HfZn3(110) surface (Cmcm)
functional: r2SCAN meta-GGA
WF: 4.3 eV

Mo3Mn(110) surface (Fm-3m)
functional: r2SCAN meta-GGA
WF: 4.5 eV

CsAuSn2(100) surface (Fd-3m)
functional: r2SCAN meta-GGA
WF: 3.0 eV

FeIr3(111) surface (Pm-3m)
functional: r2SCAN meta-GGA
WF: 5.2 eV